DFT results

| compound | case | method | remark | ΔBE(In 3d5/2) vs. the substrate peak [eV] | In 3d5/2 CLS in the initial-state approximation, relative to the substrate peak [eV] | core-hole screening contribution to the In 3d5/2 BE shift relative to the substrate signal [eV] |
|---|---|---|---|---|---|---|
| bare, unpassivated amorphous InGaZnO4 | surface In atom (bonded to 4 O, and to Cl of the adsorbate; 1.2 Å below the adsorbate-free surface's top heavy atom) beside intact adsorbed TiCl4, surface coverage 0.86 nm⁻² | r2SCAN ΔSCF on r2SCAN+rVV10 geometries | its lab check passed, but had no case like this; one small patch, and a learned potential made the glass | 0.35 | 0.32 | 0.03 |